{"formula": "BeZnS2", "sg": "P-4m2", "xc": "DFT-HSE06", "computed band gap [eV]": 4.13}
{"formula": "HfPt₂Cu", "sg": "#139", "xc": "DFT-HSE06", "computed band gap [eV]": 0.00}
{"formula": "Be₃ZnSeTe₃", "sg": "#6", "case": "+2% biaxial strain in the (100) plane, other dimensions held", "xc": "DFT-HSE06", "computed band gap [eV]": 2.36}
{"formula": "CsHF", "sg": "#12", "case": "at 4.5 GPa", "xc": "DFT-HSE06", "computed band gap [eV]": 7.37}